With r²SCAN+rVV10, we obtain for a ZrMoN(001) slab (P4/nmm) a work function of 2.88 eV. Calculations on a W₃NiGa₂C(100) slab (Fd3̄m) (treated as non-magnetic) with r²SCAN yield a work function of 4.11 eV. With r²SCAN, we obtain for a Ti₉C₄O₂(101̄4) slab (P3̄c1) a work function of 3.15 eV. Calculations on a TiFeGe₂(100) slab (Pbam) with r²SCAN yield a work function of 4.20 eV. Calculations on the (010) surface of La2Ni3 (Cmce) (no spin) with r²SCAN yield a work function of 2.59 eV. Calculations on a Ti₂TaAu₂N₂(0001) slab (P6₃/mmc) with r²SCAN yield a work function of 4.24 eV. With r²SCAN, we obtain for a Li₈Ca(100) slab (I4/mmm) a work function of 2.97 eV. With r²SCAN, we obtain for a Sc₄TiN₄(001) slab (I4/m) a work function of 2.76 eV. Calculations on a NbTcO₄(111) slab (Pbcn) with r²SCAN yield a work function of 4.88 eV. With r²SCAN, we obtain for the (2-1-14) surface of Ta8C6N3 (P-31m) a work function of 3.53 eV. With r²SCAN, we obtain for a ZrIr(112) slab (Pmma) a work function of 4.12 eV. With r²SCAN, we obtain for a Pt₃B(010) slab (P222₁) a work function of 5.44 eV. With r²SCAN, we obtain for a ScMnCo(103) slab (Imma) a work function of 3.62 eV. Calculations on a CaTh₂Ge₂(211) slab (P4/mbm) with r²SCAN yield a work function of 3.12 eV. Calculations on a Th₂O₂S(101̄4) slab (P3̄m1) with r²SCAN yield a work function of 1.97 eV. With r²SCAN, we obtain for a Sc₂TiN₃(101̄2) slab (P3̄m1) a work function of 2.47 eV. With r²SCAN, we obtain for a Sc₃Se₄(201) slab (Cmmm) a work function of 3.82 eV. Calculations on the (201) surface of Fe3NiAl4 (P4/mmm) with r²SCAN yield a work function of 4.63 eV. Calculations on a CoNi₃As₈(022̄1) slab (R3̄) (treated as non-magnetic) with r²SCAN yield a work function of 4.84 eV. Calculations on an In₈Te(011̄2) slab (P3̄m1) with r²SCAN+rVV10 yield a work function of 4.13 eV. With r²SCAN+rVV10, we obtain for the (111) surface of pyrite-type PtSb2 (Pa-3) a work function of 4.64 eV. With r²SCAN+rVV10, we obtain for a CsHfTe₂(112̄0) slab (R3̄m) a work function of 2.65 eV. With r²SCAN, we obtain for the (111) surface of TiCr2 (Fd-3m) (no spin) a work function of 3.05 eV. With r²SCAN+rVV10, we obtain for a MgRh₃B(111) slab (Pm3̄m) a work function of 5.03 eV. With r²SCAN, we obtain for a CaLaAg₃(131) slab (Cmcm) a work function of 3.15 eV. Calculations on an Y₂Au(010) slab (Pnma) with r²SCAN yield a work function of 3.32 eV. Calculations on a Fr₂Au(011̄3) slab (P3̄m1) with r²SCAN+rVV10 yield a work function of 1.81 eV. With r²SCAN, we obtain for the (211) surface of Lu4Cu3Ag (Im-3m) a work function of 3.23 eV. Calculations on a Cu₃O₄(110) slab (P1̄) with r²SCAN yield a work function of 6.28 eV. With r²SCAN, we obtain for a TaPt₂(131) slab (Cmcm) a work function of 4.96 eV. Calculations on the (023) surface of La4NiN2 (Cmcm) with r²SCAN yield a work function of 2.64 eV. Calculations on a Mo₄NiC₂(110) slab (I4/mmm) (treated as non-magnetic) with r²SCAN yield a work function of 4.54 eV.